First-principles data

Crystal	Symmetry	Functional	Magnetic moment [μB/atom]
Cu4AgCo	No. 6	DFT (LDA)	0.22